ZnMoF6 (C2/m, No. 12)
functional: LDA
maximum atom-resolved spin moment: 1.626 Bohr magnetons

Mg4Ag3Sn (R-3m, No. 166)
functional: r2SCAN+D3(BJ)-ATM+SOC
remark: doubtful: it includes the strain energy of another functional's geometry
ΔE_f: -0.17 eV atom⁻¹